| Compound | Symmetry | Method | Result |
|---|---|---|---|
| tetragonal NaLiB<sub>3</sub>O | I4/mmm, No. 139 | r2SCAN+rVV10 | average volume per atom 9 Å³/atom |
| β-calcium tetraborate | - | HSE06 | calculated E<sub>gap</sub> 8.5 eV |